Calculations on neutral Ir on the Cr site (Ir(Cr)) in tetragonal CrIr2Rh (space group P4/mmm) (32 atoms per supercell) with DFT (PBEsol) yield a density of states N(E) averaged over approximately E_F ± 0.4 eV of 0.877 states/eV per atom, a spin polarisation near the Fermi level of 22.82 %, a net magnetic moment of the simulation cell (spin only) of 7.546 μB and a largest single-site spin moment (m_max) of 1.646 μB. Calculations on a substitutional Al impurity at the Nb site (Al(Nb)) in A15 Nb3Ge (1 of 24 replaced) with HSE06 hybrid DFT (remark: doubtful: the average over energy may be far from the value at the Fermi level itself, and can even change the other way) yield a density of states N(E) averaged over approximately E_F ± 0.4 eV of 0.688 states/eV per atom. Calculations on tetragonal SrCo2PAs (space group I4mm) with r2SCAN meta-GGA yield a density of states N(E) averaged over approximately E_F ± 0.4 eV of 0.535 states/eV per atom, a spin polarisation near the Fermi level of 22.93 % and a largest single-site spin moment (m_max) of 0.633 μB. With DFT (PBEsol), we obtain for S substituting for Se (site 1 of 2) in Sc5SbSe4 (space group C2/m) (1 in 12) a density of states N(E) averaged over approximately E_F ± 0.4 eV of 0.539 states/eV per atom. Calculations on a neutral Al vacancy defect (Vac(Al)) (site 3 of 3) in tetragonal Zr2NiAl8 (space group P4/mmm) (44 atoms per supercell) with HSE06 hybrid DFT yield a density of states N(E) averaged over approximately E_F ± 0.4 eV of 0.303 states/eV per atom. With DFT (PBEsol), we obtain for monoclinic Mo9Pt2Ag (space group P2/m) a density of states N(E) averaged over approximately E_F ± 0.4 eV of 0.783 states/eV per atom. With r2SCAN+rVV10, we obtain for a neutral Ti vacancy defect (Vac(Ti)) (14-fold site) in tetragonal Ti3WCo2 (space group P4/mmm) (24 atoms per supercell) a density of states N(E) averaged over approximately E_F ± 0.4 eV of 0.935 states/eV per atom. With r2SCAN meta-GGA, we obtain for a substitutional Br impurity at the S site (Br(S)) in tetragonal NiRh2S4 (space group I4_1/amd) (1 of 16 replaced) a density of states N(E) averaged over approximately E_F ± 0.4 eV of 0.581 states/eV per atom. With BEEF-vdW, we obtain for a neutral Ag vacancy defect (Vac(Ag)) (site 1 of 4) in monoclinic Sr3Ag8Sn (space group Cm) (36 atoms per supercell) a density of states N(E) averaged over approximately E_F ± 0.4 eV of 0.423 states/eV per atom. With HSE06 hybrid DFT, we obtain for Y3Te2S2 (space group P-1) a density of states N(E) averaged over approximately E_F ± 0.4 eV of 0.226 states/eV per atom. With HSE03, we obtain for neutral Ni on the Ge site (Ni(Ge)) in tetragonal SrNiSn2Ge (space group I4mm) (25 atoms per supercell) a density of states N(E) averaged over approximately E_F ± 0.4 eV of 0.345 states/eV per atom. Calculations on Y2Sc6O (space group Fm-3m) with r2SCAN meta-GGA yield a density of states N(E) averaged over approximately E_F ± 0.4 eV of 1.451 states/eV per atom. Calculations on a neutral Mg vacancy defect (Vac(Mg)) (site 4 of 4) in tetragonal Mg9In2Sn (space group P4/mmm) (24 atoms per supercell) with DFT-LDA yield a density of states N(E) averaged over approximately E_F ± 0.4 eV of 0.407 states/eV per atom. With DFT (PBEsol), we obtain for trigonal Ge2Si5C5 (space group P3m1) a density of states N(E) averaged over approximately E_F ± 0.4 eV of 0.127 states/eV per atom. With HSE06 hybrid DFT, we obtain for monoclinic CaMg6Cu6 (space group C2/m) a density of states N(E) averaged over approximately E_F ± 0.4 eV of 0.335 states/eV per atom. With HISS, we obtain for a neutral Y vacancy in LaY2Fe9 (space group R-3m) (36-atom cell) a density of states N(E) averaged over approximately E_F ± 0.4 eV of 0.430 states/eV per atom, a spin polarisation near the Fermi level of -35.09 %, a net magnetic moment of the simulation cell (spin only) of 63.71 μB and a largest single-site spin moment (m_max) of 2.936 μB.